Computed values

| compound | space group | system | method | remark | result |
|---|---|---|---|---|---|
| rhombohedral GaInPSb | R3m, #160 | -1.6% uniaxial strain along [0001] | PBE | - | mean density of states in a window of roughly ±0.2 eV centred on EF 0.142 states/eV per atom |
| SnPbGe2 | P-4m2 | - | SCAN | doubtful | mean density of states in a window of roughly ±0.2 eV centred on EF 0.097 states/eV per atom |
| cubic AlInO3 | Pm-3m, #221 | - | PBEsol | - | mean density of states in a window of roughly ±0.2 eV centred on EF 0.258 states/eV per atom; Voigt–Reuss–Hill shear modulus 89.56 GPa; Young's modulus E in the Hill approximation 233.1 GPa; C11 298.5 GPa; C12 143.9 GPa; C44 98.83 GPa |
| rhombohedral NbTe2 | R3m, #160 | - | PBE+D3(BJ) | - | mean density of states in a window of roughly ±0.2 eV centred on EF 0.901 states/eV per atom; mean magnitude of the group velocity on the Fermi surface 2.526 10⁵ m/s; direction-averaged Drude plasma frequency 2.660 eV; unscreened plasma energy in the basal plane 3.206 eV; ħω_p,c 0.815 eV; mean ρ0 × λ over crystal directions 19.57 10⁻¹⁶ Ω m² |
| Cu2AgF3 | P-3m1 | - | PBE | doubtful | mean density of states in a window of roughly ±0.2 eV centred on EF 0.675 states/eV per atom |
| rhombohedral AuCoMg4Li2 | R-3m, #166 | +2.4% uniaxial strain along [0001], other dimensions held | r2SCAN | - | mean density of states in a window of roughly ±0.2 eV centred on EF 0.507 states/eV per atom |
| rhombohedral NbSSe | R3m, #160 | on the lattice of MoSSe | optB88-vdW | - | mean density of states in a window of roughly ±0.2 eV centred on EF 0.889 states/eV per atom; mean magnitude of the group velocity on the Fermi surface 2.299 10⁵ m/s; Voigt–Reuss–Hill shear modulus 24.65 GPa; Young's modulus E in the Hill approximation 65.10 GPa; C11 190.4 GPa; C12 70.88 GPa |
| rhombohedral Ti4C3N | R-3m, #166 | -0.75% biaxial strain in the (0001) plane | rSCAN | - | mean density of states in a window of roughly ±0.2 eV centred on EF 0.201 states/eV per atom |
| orthorhombic Ga2In2SeTe3 | Pmm2, #25 | at 4.5 GPa | revTPSS | - | mean density of states in a window of roughly ±0.2 eV centred on EF 0.374 states/eV per atom |
| PdHg7 | Pmm2 | - | LDA | - | mean density of states in a window of roughly ±0.2 eV centred on EF 0.326 states/eV per atom |
| monoclinic Mo2As3 | C2/m, #12 | - | rSCAN | - | mean density of states in a window of roughly ±0.2 eV centred on EF 0.373 states/eV per atom |
| rhombohedral ordered InP0.2Sb0.8 | R3m, #160 | -2.25% uniaxial strain along [0001], other dimensions held | PBE | doubtful | mean density of states in a window of roughly ±0.2 eV centred on EF 0.047 states/eV per atom |
| TiAgGa2 | Fm-3m | - | SCAN | - | mean density of states in a window of roughly ±0.2 eV centred on EF 0.561 states/eV per atom; mean magnitude of the group velocity on the Fermi surface 4.627 10⁵ m/s; spin polarisation of the electronic states near the Fermi level 35.33 %; largest local magnetic moment (spin contribution) 0.961 μB |
| orthorhombic MoNb3N4 | Pmm2, #25 | +3% uniaxial strain along [010] | r2SCAN | - | mean density of states in a window of roughly ±0.2 eV centred on EF 0.289 states/eV per atom; elastic strain energy 20.46 meV per atom; σ_uniaxial (tensile > 0) 20.27 GPa |
| orthorhombic WNb2 | Fmmm, #69 | - | PBEsol | - | mean density of states in a window of roughly ±0.2 eV centred on EF 0.897 states/eV per atom; mean magnitude of the group velocity on the Fermi surface 5.730 10⁵ m/s |
| LiPd2Sn | Fm-3m | - | PBEsol | - | mean density of states in a window of roughly ±0.2 eV centred on EF 0.396 states/eV per atom; mean magnitude of the group velocity on the Fermi surface 8.711 10⁵ m/s; Voigt–Reuss–Hill shear modulus 24.34 GPa; Young's modulus E in the Hill approximation 68.59 GPa; C11 130.9 GPa; C12 122.7 GPa |